First-principles data

VTa4TiC6 (P-3m1) / PET-OMAD-S (machine-learned potential) / elastic stiffness constant C44: 208.0 GPa / polycrystalline Poisson's ratio ν (Hill average): 0.255 / longitudinal sound velocity vl (polycrystalline): 6.575 km/s / transverse wave speed cT in a polycrystalline solid: 3.772 km/s / ΘD (elastic): 571.2 K
ScIrCoIn (F-43m) / GAM / elastic stiffness constant C44: 104.8 GPa / polycrystalline Poisson's ratio ν (Hill average): 0.262 / longitudinal sound velocity vl (polycrystalline): 4.811 km/s / transverse wave speed cT in a polycrystalline solid: 2.732 km/s / ΘD (elastic): 356.7 K